| Crystal | Symmetry | Case | Method | Remark | Result | expt. |
|---|---|---|---|---|---|---|
| triclinic C₁₂H₁₀Cl₂ZnN₂O₄ | #2 | - | HSE06+D3 | - | lattice parameter a 3.609 Å; unit cell dimension b 6.588 Å; lattice constant c 14.02 Å; crystal density 1.951 g/cc; mean nearest-neighbor separation 1.253 Å; shortest bond length from O to its first coordination sphere 1.015 Å | - |
| hexagonal FeNi₃Si₂ | #187 | - | r²SCAN | - | near-Fermi-level density of states (DOS, window half-width ≈ 0.2 eV) 0.483 states/eV per atom; spin polarization near the Fermi level -5.39 %; maximum local spin moment 1.818 μ_B | - |
| trigonal PdPtAu₇ | #162 | - | GGA-PBEsol | - | near-Fermi-level density of states (DOS, window half-width ≈ 0.4 eV) 0.398 states/eV per atom | - |
| tetragonal Ti₂MnFeCu₂Al₂ | #115 | - | MACE-MPA-0 (machine-learned potential) | - | K_0 124 GPa | - |
| InGeP | R3m | - | PET-OMAD-S (machine-learned potential) | without LO-TO splitting | highest-frequency Γ mode without LO–TO splitting 300 cm⁻¹ | - |
| tetragonal Mn₃Co₄Sn | #123 | - | r²SCAN | - | magnetic moment 1.67 μB per atom | - |
| In3Ga4PAs6 | Cm | - | r²SCAN | - | harmonic mean of the directional hole effective masses 0.094 m_0 | - |
| cubic NbCu₇ | #225 | -1.6% biaxial strain in the (001) plane | r²SCAN | - | calculated energy band gap 0.00 eV | - |
| Ga2TeSe | P-6m2 | - | SCAN+rVV10 | - | electron band mass 0.15 m_0 | - |
| trigonal Mg₄STe₃ | #156 | - | r²SCAN | - | harmonic mean of the directional hole effective masses 0.572 m_0; Voigt–Reuss–Hill shear modulus 14.31 GPa; Young's modulus (Voigt–Reuss–Hill average) 38.47 GPa; C11 61.23 GPa; C12 32.35 GPa | - |
| cubic NbCu₃ | #225 | - | LAK | - | near-Fermi-level density of states (DOS, window half-width ≈ 0.2 eV) 0.379 states/eV per atom; mean magnitude of the group velocity on the Fermi surface 4.105 10⁵ m/s | - |
| Mn4NiAl5 | P4/mmm | -2% biaxial strain in the (100) plane | r²SCAN | - | lattice constant c 17.11 Å; crystal density 5.412 g/cc; mean nearest-neighbor separation 2.560 Å; shortest bond length from Al to its first coordination sphere 2.459 Å; distance from Al to its farthest first-shell neighbor 2.763 Å; lattice strain perpendicular to the (100) planes 0.968 % | - |
| cubic TaCo₂ | #227 | at 6 GPa | HSE | - | near-Fermi-level density of states (DOS, window half-width ≈ 0.2 eV) 0.791 states/eV per atom; spin polarization near the Fermi level 16.45 %; maximum local spin moment 1.454 μ_B | - |
| orthorhombic Ca₂CdPBi | #36 | -2.25% uniaxial strain along [100] | evGW@r2SCAN | - | calculated energy band gap 0.99 eV | - |
| hexagonal indium(III) arsenide | #187 | - | HSE | - | near-Fermi-level density of states (DOS, window half-width ≈ 0.2 eV) 0.427 states/eV per atom | - |
| TiNb2 | Cmcm | - | r²SCAN | - | distance from Ti to its farthest first-shell neighbor 3.342 Å | - |
| Ti5C4N | Immm | +2.25% biaxial strain in the (010) plane, other dimensions held | r²SCAN | - | near-Fermi-level density of states (DOS, window half-width ≈ 0.2 eV) 0.188 states/eV per atom; strain energy per atom 19.44 meV per atom; average of the two in-plane principal stresses (tension taken as positive) 13.30 GPa | - |
| triclinic C₇H₃ClN₂O₂ | #2 | at 1.5 GPa | evGW0@r2SCAN | - | calculated lowest direct bandgap 5.916 eV | - |
| rhombohedral Ru₄Si₃Ge | #146 | +1.2% uniaxial strain along [1-100] | HSE | - | calculated energy band gap 0.64 eV | - |
| Zr₂InN MAX phase | - | - | r²SCAN | - | near-Fermi-level density of states (DOS, window half-width ≈ 0.2 eV) 0.393 states/eV per atom | - |
| tetragonal NpAsS | #129 | - | GGA-PBEsol | - | lattice parameter a 3.797 Å; lattice constant c 7.933 Å; crystal density 9.989 g/cc; mean nearest-neighbor separation 2.717 Å; shortest bond length from S to its first coordination sphere 2.733 Å; distance from S to its farthest first-shell neighbor 2.736 Å | a = 3.883, c = 8.344 Å (ZrSiS type) |
| cubic NaBaHfNbO₆ | #216 | - | r²SCAN | - | cell volume per atom 13.4 Å3/atom | - |
| orthorhombic W₁₁Ru | #71 | - | PET-OMAD-S (machine-learned potential) | - | lowest ω_opt(Γ) (< 0 if imaginary) 104.8 cm⁻¹ | - |
| triclinic Mg₂SiGeP₂As₂ | #1 | P1 order with 58% unlike pairs | MS1 | doubtful | electron band mass 0.61 m_0 | - |